DFT results

formula  case  functional  remark  shortest bond length C-H [Å]  longest bond length C-H [Å]  bond length C-C [Å]  height above the adsorbate-free surface's top heavy atom [Å]
Ru(0001) (clean surface)  C atom (in C2H5; bonded to 3 H and C) of reacted EtI (split into C2H5 (on Ru) and I (on Ru)), surface coverage 0.99 nm⁻²  r²SCAN+rVV10  other products may be lower  1.09  1.13  1.52  2.6